Within DD-r²SCAN, a vacancy of In in InGaZnO4 (space group P2/m) (with its cations ordered, on the In site with 6 O neighbours at a mean 2.19 Å, net spin 2 μB at charge -1 and 1 μB at charge -2) (remark: one charge is never the lowest (negative U)) is found to have a (-/2-) CTL above the VBM of 1.98 eV and a (-/2-) CTL below the CBM of 2.11 eV.
Within HSE06 on r²SCAN geometries, the 90° Lomer dislocation in AlAs (space group F$\bar{4}$3m) (Burgers vector 1/2⟨110⟩, line along ⟨110⟩, glide plane (001), core structure: 5/7 ring, dipole array with cores 20 Å apart) (remark: not checked against measurements; the crystal between the cell's cores is strongly sheared) is found to have a mean line energy of the Al and As cores, including core and elastic contributions of 1.116 eV/Å.
Within r²SCAN+rVV10//rev-vdW-DF2, scission of surface-bound CH$_2$C(C)CCCH into surface-bound CH$_2$C(C)C and CHC on Ru(10$\bar{1}$5) (remark: the same calculation in rev-vdW-DF2 missed its lab check) is found to have an energy barrier for the surface reaction from the adsorbed initial state of 1.05 eV.
the reaction SiHCH3* → CH3* + SiH* on Si-terminated NbSi2(10-12) was studied in harmonic transition-state theory on optB88-vdW//rev-vdW-DF2 (remark: the same calculation in rev-vdW-DF2 missed its lab check on barriers), where its log10(k$_1$/s⁻¹), forward step, T = 200 °C equals 0.9, its log10(k$_1$/s⁻¹), forward step, T = 300 °C equals 2.9, its log10(k$_1$/s⁻¹), forward step, T = 400 °C equals 4.4 and its log₁₀(k_−1/s⁻¹), reverse step, per site with θ = 1 for each reacting adsorbate, T = 300 °C equals 2.3.
RuCp2 adsorbed on bare Si0.5Ge0.5(100), with buckled dimers (p(2×2)) (molecular adsorption, coverage 0.82 nm⁻²) was studied in RPBE-D3//r²SCAN+rVV10 (remark: the same calculation in r2SCAN+rVV10 missed its lab check; partly dissociated, with a bond stretched by over 18%; one random arrangement of the alloy), where its adsorption energy (negative if bound) equals -1.24 eV.
Within r²SCAN, the Σ57 (445)[1-10] symmetric tilt grain boundary in CsCl-type IrAl is found to have a minimum Al-Al distance of 2.63 Å, a d$_{min}$(Al-Ir) of 2.39 Å and a minimum Ir-Ir distance of 2.53 Å.
Within r²SCAN+rVV10, wurtzite AlN doped with 16.7% B on the cation sites ((0001) film, equibiaxial strain -2%, one SQS realization (Al$_{40}$B$_8$N$_{48}$), single polarization domain) (remark: not checked against measurements; linear only in small strains; functionals disagree widely) is found to have a piezoelectric tensor component e$_{33}$ of -0.86 C m⁻².
Within r²SCAN, an In atom (bonded to 6 O at 2.12 to 2.26 Å) in amorphous In$_2$O$_3$ (defect-free, melt-quenched sample 4) (remark: such values missed their lab check, which had only other elements; a learned potential made the glass) is found to have a ¹¹⁵In NMR quadrupolar coupling parameter C_Q of 155 MHz and a quadrupolar asymmetry of 0.39.
The reaction Si-H* + RuO4 → Si-(RuO4·H)* on (0001) surface of β-Si$_3$N$_4$ bearing 6.0 Si-H bonds and 6.0 NH groups per square nanometer (surface cell area 1.50 nm², p = 10 Pa) was studied in transition-state theory on rev-vdW-DF2//r²SCAN+rVV10 (remark: this method missed its lab check on sticking probabilities; an electron probably moves on adsorption), where its activation energy of the reaction from the adsorbed state, from the local Arrhenius slope at 250 °C equals 0.24 eV and its log10[k(250 °C)/s⁻¹] for the adsorbed precursor state reacting equals 9.9.
gaseous FeCl(CO)2 (name: dicarbonylchloroiron) was studied in ωB97M-V//ωB97X-D3(BJ) (remark: spin-contaminated), where its Fe 3d component of the MO hosting the attached electron after geometry relaxation of the anion equals 44 %, its C 2p component of the MO hosting the attached electron after geometry relaxation of the anion equals 33 %, its O 2p component of the MO hosting the attached electron after geometry relaxation of the anion equals 18 %, its residual weight of the relaxed anion's extra-electron orbital after projecting out the occupied free-atom shells equals 4 % and its rms radius of the added electron's orbital at the anion equilibrium geometry equals 1.7 Å.
A zirconium atom occupying an aluminum lattice site in wurtzite AlN (space group P6$_3$mc) (q = +1) was studied in r²SCAN, where its avg. Bader charge (3 N sites, 2.0 Å from defect center) equals -2.18 e, its Bader effective charge of an individual N atom at a distance of 2.1 Å from the defect center equals -2.20 e, its Bader effective charge of an individual N atom at a distance of 2.9 Å from the defect center equals -2.39 e, its avg. Bader charge (3 Al sites, 3.1 Å from defect center) equals 2.40 e, its avg. Bader charge (7 Al sites, 3.2 Å from defect center) equals 2.40 e and its Bader effective charge of an individual Al atom at a distance of 4.9 Å from the defect center equals 2.40 e.
Within r²SCAN with spin–orbit coupling, ZrRhSn (space group P$\bar{6}$2m) (r²SCAN geometry) is found to have a ballistic-limit conductance per cross-sectional area, current crossing the (0001) plane of 0.404 ×10¹⁵ S/m², a ballistic-limit conductance per cross-sectional area, current crossing the (10$\bar{1}$0) plane of 0.0671 ×10¹⁵ S/m², a ballistic-limit conductance per cross-sectional area, current crossing the (11$\bar{2}$0) plane of 0.0658 ×10¹⁵ S/m² and a ballistic-limit conductance per cross-sectional area, current crossing the (10$\bar{1}$1) plane of 0.351 ×10¹⁵ S/m².